Computed values

According to HSE06 + transition-state theory with r2SCAN prefactors, an O vacancy in amorphous InGaZnO4 of low density (5.24 g/cm³) (168-atom sample no. 1) (remark: a learned potential made the glass; not checked against measurements; corrected for the glass's own relaxation) has an activation energy for defect diffusion (charge +2, 100–400 °C) of 1.31 eV and a base-10 logarithm of the diffusivity prefactor D_0 in cm²/s in the +2 charge state, 100–400 °C of -2.1.